Computed values

FeSrBaSbO₆ [F4̄3m, No. 216] / HSE06 hybrid DFT / largest atomic spin magnetic moment 4.227 Bohr magnetons
ZrNi7 [P-6m2] / AM05+SOC / calculated band gap 0.00 eV
yttrium manganese carbide YMn₂C₂ [I4/mmm, No. 139], ferromagnetic order / r2SCAN meta-GGA (remark: doubtful: it relaxed to a cell whose proportions differ from the given one's by over 8%) / calculated band gap 0.00 eV
CH₇F₅N₆O₂S [P1̄, No. 2], 2 GPa / HSE06+D3(BJ) / calculated band gap 4.82 eV
ZrCa₂S₂Se₂ [I4/mmm, No. 139], 3 GPa / r2SCAN meta-GGA / lattice parameter along the a axis 4.839 Å / c 14.85 Å / crystal density 3.757 g/cm^3 / mean nearest-neighbour distance 2.587 Å / shortest Ca–neighbor distance in the first coordination shell 2.786 Å / d_max from Ca to its first coordination shell 3.480 Å
Ga₇P₂As₃Sb₂ [Cm, No. 8], 1 GPa / DFT (PBEsol) / onset of the high-absorption region (α ≥ 10/μm) 1.767 eV / reflectance at 589 nm 43.48 % / refractive index at 589 nm 4.439 / extinction coefficient at 589 nm 1.354 / refractive index at 193 nm 0.979 / extinction coefficient at 193 nm 2.564
C₆H₈N₂O₂ [P2₁/c, No. 14] / rVV10 / me* 2.49 m₀
iron telluride Fe₃Te₄ [C2/m, No. 12] / DFT (PBEsol) (remark: not the ground state) / formation enthalpy -0.09 eV/atom